With transition-state theory on r2SCAN+rVV10, we obtain for the reaction Si-H + CH3OH → Si-OCH3 + H2 of one molecule with one Si-H bond in hydrogenated amorphous silicon carbide (SiC:H) with 42% H (modelled as Si40C44H60) (at one 1.49 Å bond picked as typical, with the attacked Si bonded to 1 H and 3 C, and the leaving H to 1 Si) (remark: not checked against measurements; the glass is a bond-switching model; no tunnelling or back reaction) a log10 of the prefactor in s⁻¹ (including the zero-point term, 900 °C) of 13.0.